First-principles data

* clean W(110), reaction HfCl4 → HfCl3* + Cl* at a full inhibitor layer of pinacolborane (bound by HBpin → BC6H12O2* + ½ H2; 2.7 per nm²), less one molecule per cell,, 1.48 nm² cell, gas at 10 Pa: transition-state theory on r2SCAN+rVV10 (remark: not checked against measurements; the inhibitors move aside, over an unknown barrier; with estimated vibrations) log10 of the prefactor of the reaction from the adsorbed state in s⁻¹ (250 °C) 13.1, log10 of the rate constant of the reaction from the adsorbed state in s⁻¹ (250 °C) 10.8
* TiN (100), bare, reaction Ru(cymene)(chd) → Ru(chd)* + cymene* (Ru(cymene)(chd) = (1,3-cyclohexadiene)(p-cymene)ruthenium) at a full inhibitor layer of acetylacetone (enol) (bound by Hacac → C5H7O2* + ½ H2; 3.4 per nm²), less one molecule per cell,, 1.78 nm² cell, gas at 10 Pa: transition-state theory on r2SCAN+rVV10 (remark: not checked against measurements; from a constrained structure, not a true saddle; its electronic state is in doubt; with estimated vibrations) log10 of the prefactor of the reaction from the adsorbed state in s⁻¹ (250 °C) 12.6, log10 of the rate constant of the reaction from the adsorbed state in s⁻¹ (250 °C) -35.7
* clean Ru(10-10), reaction MoOCl4 → MoCl4* + O*, 0.92 nm² cell, gas at 10 Pa: transition-state theory on r2SCAN+rVV10 (remark: this method missed its lab check on sticking probabilities; a bond of the adsorbed molecule is much longer than in the gas; a higher saddle may lie on the way; r2SCAN+rVV10's magnetism here may be an artefact; with estimated vibrations) log10 of the prefactor of the reaction from the adsorbed state in s⁻¹ (250 °C) 12.6, log10 of the rate constant of the reaction from the adsorbed state in s⁻¹ (250 °C) 7.8
* clean Cu(111), reaction Ru(EtCp)2 → Ru(EtCp)* + EtCp* (Ru(EtCp)2 = bis(ethylcyclopentadienyl)ruthenium) at a full inhibitor layer of p-toluidine (bound by toluidine → C7H8N* + ½ H2; 4.0 per nm²), 1.48 nm² cell, gas at 10 Pa: transition-state theory on r2SCAN+rVV10 (remark: not checked against measurements; a surface atom is drawn up, over an unknown barrier; from a constrained structure, not a true saddle; the inhibitors move aside, over an unknown barrier; with estimated vibrations) log10 of the prefactor of the reaction from the adsorbed state in s⁻¹ (250 °C) 13.9, log10 of the rate constant of the reaction from the adsorbed state in s⁻¹ (250 °C) -26.7
* a-HfO2 with a surface OH coverage of 6.7 per nm², reaction [C6H5N]H* + ZnEt2 → [C6H5N]ZnEt* + C2H6 (ZnEt2 = diethylzinc) at a full inhibitor layer of aniline (bound by aniline + OH* → C6H6N* + H2O; 4.2 per nm²), 1.19 nm² cell, gas at 10 Pa: transition-state theory on r2SCAN+rVV10 (remark: not checked against measurements; one patch of a glass that a learned potential made; with estimated vibrations) log10 of the prefactor of the reaction from the adsorbed state in s⁻¹ (250 °C) 11.1, log10 of the rate constant of the reaction from the adsorbed state in s⁻¹ (250 °C) -4.1
* α-cristobalite SiO2(101) with 4.9 NH2 per nm², reaction Mo(CO)6 → MoC6O6(NH2)* (in which the surface's Si-N bond parts, with what it took from the surface in brackets), 1.63 nm² cell, gas at 10 Pa: transition-state theory on r2SCAN+rVV10 (remark: this method missed its lab check on sticking probabilities; the slab has a lower form; the surface is metastable, as it has a lower form; with estimated vibrations) log10 of the prefactor of the reaction from the adsorbed state in s⁻¹ (250 °C) 12.7, log10 of the rate constant of the reaction from the adsorbed state in s⁻¹ (250 °C) -1.9